Compound  Functional  Remark  E_b at the lowest-energy site, relative to the free atom (positive = bound) [eV]  Transition-state energy relative to the isolated atom, for passage through the sheet [eV]  ΔE at the most stable site, relative to an adatom on the defect-free sheet [eV]  Energy of the penetration transition state referenced to the adatom on the pristine sheet [eV]
single Cd atom on freestanding 1H-WSe2 monolayer with two adjacent Se vacancies in the top Se layer  HSE06+rVV10 on r²SCAN+rVV10 geometries  the same calculation in r2SCAN+rVV10 missed its lab check  0.75  3.64  -0.51  3.89